Calculated properties

PBE gives hexagonal yttrium zirconium cobalt boride (YZrCo6B4) [P6/mmm, no. 191] a volume of 10.6 Å³ per atom.